Simulation summary

| Compound | Symmetry | Case | Functional | Result | expt. |
|---|---|---|---|---|---|
| TaMo2ReS8 | Pmm2, #25 | under biaxial strain of -1.5% in the (010) plane, other dimensions fixed | r2SCAN+D3(BJ) | energy relative to the unstrained cell 7.789 meV/atom; mean in-plane stress, positive in tension -4.609 GPa | - |
| InGa5As5Sb | P3m1, #156 | - | DFT-HSE06 | computed band gap 0.45 eV | - |
| IrCo2Ni | Pmm2, #25 | - | DFT-PBE | formation energy 0.02 eV per atom | - |
| cubic ScPb2TaO6 | Fm-3m, #225 | - | rSCAN | hole mass (harmonic mean over directions) 0.500 m_e | - |
| ordered TiTe0.25Se0.75 | P-6m2, #187 | cell parameters taken from Ti4TeS3 | DFT-PBE | mean distance to the nearest neighbour 2.542 Å; mean distance from the Se site to its 6 nearest neighbours 2.526 Å | - |
| BaSrRu2O6 | Fm-3m, #225 | - | DFT-PBEsol | density 7.073 g/cm³; mean distance to the nearest neighbour 2.136 Å; lattice constant a 7.890 Å; mean distance from the Ru site to its 6 nearest neighbours 1.973 Å | - |
| rock-salt ZrC | Fm-3m, #225 | uniaxial strain ∥ [001]: +3% | DFT-r2SCAN | density of states within about 0.2 eV of the Fermi level 0.135 states/eV per atom | - |
| TaC | F-43m, #216 | - | DFT-PBE | bulk modulus 228 GPa | TaC (Fm-3m): bulk modulus = 330 GPa (298 K, isothermal) |